Task: estimate the PBEsol ΔSCF on r2SCAN+rVV10 geometries result for a surface Ru atom (bonded to 9 Ru, and to S of the adsorbate; 0.1 Å above the adsorbate-free surface's top heavy atom; one of 3 alike) beside adsorbed atomic S on bare Ru(0001) surface (coverage 0.99 per nm²).
Answer: binding energy of the Ru 3d5/2 photoemission line (zero at the Fermi level, calibrated using one measured line) 279.74 eV and Ru 3d5/2 chemical shift referenced to the substrate's own Ru 3d5/2 line -0.25 eV

Q: What does RPBE ΔSCF on r2SCAN+rVV10 geometries give for a surface Ru atom (bonded to 6 Al and 4 Ru, and to O of the adsorbate; 0.1 Å above the adsorbate-free surface's top heavy atom) beside reacted MoO2Cl2 (split into Cl2MoO (on Al and Ru) and O (on Al and Ru)) on pristine RuAl(110) (coverage 1.00 per nm²) (remark: its lab check passed, but had no case like this; its calibration, in a metal, may not carry over; other products may be lower)?
A: The binding energy of the Ru 3d5/2 photoemission line (zero at the Fermi level, calibrated using one measured line) is 278.74 eV.